Calculated properties

When AgC3Ti4 in P63/mmc is calculated with DFT-r2SCAN, the lattice constant a is 3.070 Å and the lattice constant c is 23.91 Å.

When As substituting for O (site 8 of 8) in SiO2 in C2/m (1 in 24) is calculated with DFT-HSE06, the lattice constant a is 10.24 Å, the lattice constant b is 15.42 Å, the lattice constant c is 8.867 Å, the mean distance from the doped site to its 2 nearest neighbours is 2.310 Å and the change in volume per atom is -0.100 %.